First-principles data

r2SCAN run on TiₓHf₁₋ₓCuSn (x = 0.75) [P6₃mc, no. 186], random solid solution finished: average Ti–Ti nearest-neighbor distance = 3.10 Å, mean Ti–Hf NN distance = 3.13 Å, mean Ti–Cu NN distance = 2.99 Å, mean Ti–Sn NN distance = 2.96 Å, average Hf–Hf nearest-neighbor distance = 3.17 Å, mean Hf–Cu NN distance = 2.99 Å
r2SCAN run on NiₓCo₁₋ₓSi₂ (x = 0.238) [Fm-3m, no. 225], random solid solution finished: mean Ni–Si NN distance = 2.33 Å, mean Co–Si NN distance = 2.30 Å
r²SCAN+rVV10 run on Bi₈Te₄.₅Se₄.₅ [R-3m, no. 166], random solid solution finished: mean Bi–Te NN distance = 3.13 Å, mean Bi–Se NN distance = 3.01 Å
r2SCAN run on ScₓZr₁₋ₓN (x = 0.233) [Fm-3m, no. 225], random solid solution (remark: Its Zr was calculated without spin, though such an ion may have a moment. In our three tests the state with spin was the lower, so these values may be a wrong state's) finished: mean Sc–N NN distance = 2.27 Å, mean Zr–N NN distance = 2.29 Å
r²SCAN+U run on CrₓRu₁₋ₓO₂ (x = 0.5) [P4₂/mnm, no. 136], random solid solution finished: mean Cr–O NN distance = 1.94 Å, mean Ru–O NN distance = 1.95 Å
r²SCAN+U run on YₓCa₁₋ₓTiO₃ (x = 0.75) [Pnma, no. 62], random solid solution finished: mean Y–O NN distance = 2.43 Å, mean Ca–O NN distance = 2.50 Å
r2SCAN run on CrₓNi₁₋ₓB (x = 0.75) [Cmcm, no. 63], random solid solution finished: mean Cr–B NN distance = 2.18 Å, mean Ni–B NN distance = 2.17 Å
r²SCAN+rVV10 run on CuₓAg₁₋ₓAlTe₂ (x = 0.625) [I-42d, no. 122], random solid solution finished: mean Cu–Te NN distance = 2.58 Å, mean Ag–Te NN distance = 2.75 Å